Task: estimate the rev-vdW-DF2//r2SCAN+rVV10 result for the etch step (*O)3SiF + HF(g) + HF(g) → (*O)2SiF2 + *OH + HF(g) (HF breaking the Si-O back bond, with a second HF as the proton's relay) on amorphous SiO₂ with a free OH density of 1.4 nm⁻² (at the Si that starts bonded to F at 1.58, O at 1.62, O at 1.64 and O at 1.66 Å, whose 1.66 Å bond breaks, 1.45 nm² cell) (remark: r2SCAN+rVV10 missed its lab check on barriers; one patch of a glass that a learned potential made; one site of one small amorphous model; the surface is metastable, as it has a lower form).
Answer: TS energy relative to isolated reactants -0.24 eV and E_a,rev (from adsorbed products) 1.65 eV